{"compound": "Mn2HgS3", "space_group": "Imm2", "system": "(100) surface, 4.1 Å film", "method": "DFT (PBE)", "ionisation energy [eV]": 4.6}